Calculated properties

[DFT (r2SCAN)] MgZnGa2Al2O8 [Imm2, orthorhombic], -1% biaxial strain in the (001) plane: average electron effective mass = 0.33 m0
[rVV10] C4H12F4O2S2Pb2 [P-1, triclinic], at 4.5 GPa (remark: doubtful): average electron effective mass = 1.10 m0
[r²SCAN+D3(BJ)] hexagonal close-packed Ar: average electron effective mass = 0.57 m0 [experiment: Ar (solid, Fm-3m): electron mass = 0.45 m_e (from Wannier series of methyl iodide impurity, impurity absorption spectra)]
[DFT-PBEsol] Al5As2Sb3 [R3m]: average electron effective mass = 0.09 m0
[DFT-PBEsol] Sr3MgZr4O12 [P-42m, tetragonal]: average electron effective mass = 1.05 m0
[TM] Mg2Al2Se5 [P-3m1]: average electron effective mass = 0.21 m0
[DFT-PBEsol] Ge3Si3N8 [P-6, hexagonal]: average electron effective mass = 0.36 m0
[rVV10] C5BCl2MnO5 [Fdd2, orthorhombic], at 3 GPa: average electron effective mass = 1.91 m0
[mBJ] Zn2BiSbO6 [R-3, rhombohedral]: average electron effective mass = 0.39 m0
[r²SCAN+D3(BJ)-ATM] C5H10N10O2 [P-1, triclinic], at 0.5 GPa (remark: doubtful): average electron effective mass = 5.83 m0
[mBEEF] Cd2Al3GaS8 [C2, monoclinic]: average electron effective mass = 0.30 m0
[r²SCAN+rVV10] C16H8S3 [P212121]: average electron effective mass = 3.58 m0
[DFT (r2SCAN)] MgLa2SiO6 [R-3, rhombohedral], -3.6% biaxial strain in the (0001) plane, other dimensions held: average electron effective mass = 0.56 m0
[DFT-PBEsol] BaTi2O5 [C2/m, monoclinic], at 12 GPa: average electron effective mass = 0.81 m0
[DFT-PBEsol] IrPTe [Pmn21, orthorhombic] (remark: doubtful: the gap is so narrow that the bands may be inverted): average electron effective mass = 0.47 m0
[DFT (r2SCAN)] MgZnNa4Si2Se8 [Amm2, orthorhombic], at 3 GPa: average electron effective mass = 0.24 m0